compound  system  functional  remark  result
AsH3 adsorbed on bare Ru(0001)  coverage 0.99 per nm², intact  r2SCAN+rVV10  at best metastable, as a reacted form is lower in r2SCAN+rVV10  length of the shortest adsorbate-to-surface As-Ru bond 2.42 angstrom; largest change in arsenic-hydrogen bond length on adsorption -0.007 angstrom
Si(100)(2×1)-H, one H atop each dimer atom  etch step (*Ge)2(*GeH)SiF + HF(g) → (*Ge)(*GeH)SiF2 + *GeH (HF breaking the Si-Ge back bond; Ge in place of three of the site's Si neighbours), 1.18 nm² cell  HSE06-D3(BJ)//r2SCAN+rVV10  r2SCAN+rVV10 missed its lab check on barriers  E(TS) − E(adsorbed state) 1.63 eV; ETS − E_separated reactants 1.31 eV; reverse activation barrier, Ea,rev 1.84 eV
single platinum adatom on the bare NiSi(010) surface indexed in the Pnma setting with b as the smallest lattice parameter  -  rev-vdW-DF2  the same calculation in r2SCAN+rVV10 missed its lab check on metal adatoms; the thin slab distorts; the surface is metastable, as it has a lower form  ΔE_ads from the free atom (negative = exothermic) -6.790 eV
gas-phase dissociation CH2FCF2 → CH2=CF2 + F  parent molecule: 1,1,2-trifluoroethyl radical  CCSD(T)//ωB97X-D3(BJ)  not checked against measurements  bond dissociation energy at 0 K 1.91 eV
chlorine substituted for aluminum at the coincidence interface of NiAl(110) and oxygen-terminated alpha-quartz SiO₂(0001)  one solute atom per 1.74 nm², matched at 15:8 surface cells, rotated by 30°, SiO2 strained by 2.9% and 0.8%  DFT-r2SCAN  not checked against measurements; an idealized interface, with no sites tried inside the SiO2; the partner has distorted; a lower, rearranged form isn't counted; the conductor would break within itself first; the fracture surfaces are metastable; the bare oxygen-rich face may have a lower form  surface segregation energy of a substitutional solute from bulk NiAl onto the NiAl fracture surface (< 0 when bound) -6.55 eV
polar orthorhombic (Pca21) ZrO2 with Ge on 6.25% of the cation sites  (111) film at +1% biaxial strain, one quasi-random Zr30Ge2O64 cell, uniform polarization reversal with the polar and spacer layers swapping roles  HSE06 on r2SCAN+rVV10 geometries  not checked against measurements  ferroelectric switching barrier 13.8 meV per formula unit
gaseous IrCp(CNMe)⁻  doublet, anion of: (cyclopentadienyl)(methyl isocyanide)iridium  ωB97X-D3(BJ)  -  q_Hirshfeld(Ir) -0.12 e; Hirshfeld (stockholder) charge of coordinated cyclopentadienyl -0.45 e; Hirshfeld charge on the methyl isocyanide ligand -0.43 e; Hirshfeld spin population ρ_spin(Ir) 0.70; Hirshfeld spin population on the Cp ligand 0.16; Hirshfeld spin population on the methyl isocyanide ligand 0.14
wurtzite CdS  Zr at the Cd position (Zr_Cd), in the growth that favours it most, with chemical potentials relative to the elements of -2.38 eV for Zr and 0 eV for Cd  r2SCAN+rVV10 with HSE06 band edges  not checked against measurements  energy of formation for net charge +2 with the electron chemical potential at the VBM -1.90 eV; ΔHf (EF = E_VBM + Eg/2) 0.33 eV
2H-MoSe₂  Ti at the Mo position (Ti_Mo)  DD-RSH-CAM  this method missed its lab check  lowest stable net charge -2 e
amorphous phase of InGaZnO₄ (3 K/ps quench)  Zn atom (with a share of the trapped electrons; neighbours O at 1.97, 2.03 and 2.18 Å; nearest metal Ga at 2.44 Å; 1.89 Å from the defect) at an O vacancy holding one H (charge -1; as H on metal; the missing O was bonded to 1 In, 1 Ga and 2 Zn; nearest metals Ga at 1.7 Å, Zn at 1.9 Å, In at 2.4 Å, Zn at 2.5 Å and Ga at 3.5 Å)  DFT-r2SCAN  not checked against measurements; a learned potential made the glass; it may ionize in a larger cell; metals trap two of the electrons, and in HSE06 such forms are almost never as stable as charge +1; without the cell's charged background, about 0.2 eV higher per unit of positive charge; with the core hole its sign may differ  initial-state chemical shift of the Zn 1s binding energy from its mean in the defect-free film 0.18 eV; initial-state ΔBE(Zn 1s) vs. the same atom without the defect 0.19 eV
bare W(110)  reaction HfCl4 → HfCl3* + Cl* at a full inhibitor layer of diethyl disulfide (bound by Et2S2 → 2 C2H5S*; 2.7 per nm²), 1.48 nm² cell  r2SCAN+rVV10  not checked against measurements; the inhibitors move aside, over an unknown barrier  reaction energy before product desorption, relative to the separated reactants -0.63 eV
gaseous CHClI2  name: chlorodiiodomethane  ωB97M-V//ωB97X-D3(BJ)  -  iodine 5p content of the orbital vacated by vertical electron removal 98 %; RMS radius of the orbital vacated by vertical ionization 2.3 angstrom